{"formula": "Sc5AsTe5", "sg": "C2/m, monoclinic", "xc": "DFT (r2SCAN)", "formation energy from the elements [eV per atom]": -1.46}